compound & space group & system & theory & remark & workfunction [eV] \\
\hline
RhPd2 & - & (0001) film, about 14 Å thick ({111} on the underlying cubic axes), with Cu for the outermost Pd & PBE & - & 4.6 \\
RuCo & P2/m, #10 & (001)-oriented surface, t_film = 12.7 Å & PW91 & doubtful & 4.8 \\
PtPd3Ni2Si3 & Amm2, #38 & (010)-oriented surface, t_film = 10.6 Å & PBEsol & - & 4.8 \\
ordered Cs0.5Rb0.5 & - & thin film exposing the (010) face, ~13 Å thick, indexed on the ordered crystal's axes & PBE+D3(BJ) & - & 2.2 \\
Ru4CoNiAl6 & Cmmm, #65 & (010)-oriented surface, t_film = 12.4 Å & PBEsol & - & 4.9 \\
MoMn & Cmmm & (010) surface, 16.9 Å film & PBEsol & doubtful & 4.7 \\
ordered Zr0.5Ti0.5N & P4/mmm, #123 & (110)-oriented surface, t_film = 4.4 Å & PBEsol & - & 2.6 \\
TiNbC2 & R-3m, #166 & (11-20)-oriented surface, t_film = 6.2 Å & PBE & - & 3.9 \\